r2SCAN+rVV10 run on Nb2O5(100)/Cu(001) interface (remark: this method failed a lab check: a work of adhesion's change between two substrates) finished: interface separation energy = 1.06 J/m², interfacial work of adhesion (bounded above by 2γ of the metal) = 1.06 J/m², wetting angle = 119 °
HSE06 + spin-orbit coupling run on junction between Ge0.65625Si0.34375 and Si, pseudomorphic on Si0.875Ge0.125(001) finished: CBM of the second layer relative to the first layer = -0.312 eV, VBM of the first layer relative to the second layer = 0.629 eV, calculated band gap of the first layer = 0.729 eV, calculated band gap of the second layer = 1.05 eV
r2SCAN+rVV10 run on Fm-3m Pt(110) on R-3m B6As(01-12) finished: smallest cross-interface atomic separation = 2.06 Å, interface dipole Δ = 0.326 eV
r2SCAN+rVV10 run on MoSe2(0001) (P63/mmc) on BeS(111)B (F-43m) finished: work of separation per unit area = 0.500 J/m², smallest cross-interface atomic separation = 2.30 Å, interface dipole Δ = -0.832 eV
r2SCAN+rVV10 with HSE06 band edges run on I-42d CuInS2(110) on P63/m Si3N4(10-10) finished: VBM of the film relative to the substrate = 1.73 eV, CBM of the film relative to the substrate = -2.87 eV
r2SCAN+rVV10 with HSE06 band edges run on IrO2(110) (P42/mnm) deposited on MgCl2(0001) (P-3m1) (remark: this method failed a lab check: a barrier's change between two metals on one substrate) finished: barrier height ΦBn = 3.89 eV, barrier height ΦBp = 3.11 eV
r2SCAN+rVV10 with HSE06 band edges run on FeCo(110) (Pm-3m) deposited on GdScO3(100) (Pnma), coincidence cell 2 (remark: this method failed a lab check: a barrier's change between two metals on one substrate; 4f levels left out) finished: barrier height ΦBn = 2.22 eV, barrier height ΦBp = 4.06 eV
r2SCAN run on olivine-type Ca2SnS4 finished: bulk modulus = 42 GPa
r2SCAN+rVV10 run on Ti(10-11) (P63/mmc) on Li2S(110) (Fm-3m), coincidence cell 3 (remark: this method failed a lab check: work of separation) finished: work of separation per unit area = 1.44 J/m²
HSE06 + spin-orbit coupling run on junction between ZnO and Mg0.125Cd0.25Zn0.625O, pseudomorphic on Cd0.25Zn0.75O(0001) (remark: this method failed a lab check: barrier for holes) finished: VBM of the first layer relative to the second layer = -0.0661 eV
r2SCAN+rVV10 run on P63/mmc Ti(0001) on P21/c Ba2Bi2O5(100) (remark: this method failed a lab check: work of separation) finished: work of separation per unit area = 2.50 J/m²
r2SCAN+rVV10 run on KAlF4(001) (P4/mbm) on ScNbO4(010) (P2/c) finished: work of separation per unit area = 0.329 J/m², smallest cross-interface atomic separation = 2.70 Å, interface dipole Δ = -1.05 eV
r2SCAN+rVV10 with HSE06 band edges run on P4/nmm BiOCl(001) on I-42d CuBSe2(101) finished: VBM of the film relative to the substrate = -3.45 eV, CBM of the film relative to the substrate = -2.43 eV
r2SCAN+rVV10 run on P4/mmm BaNb4O6(001) on C2/m CuAl(11-2), fit 3 finished: work of separation per unit area = 1.43 J/m², smallest cross-interface atomic separation = 1.89 Å, work function of the film minus that of the substrate = -1.11 eV
r2SCAN run on TiAl deposited on ZnTe(110) finished: interfacial energy σ = 0.850 J/m²
r2SCAN+rVV10 run on Zn(0001) (P63/mmc) on ZnSiN2(100) (Pna21) (remark: this method failed a lab check: work of separation) finished: work of separation per unit area = 1.30 J/m²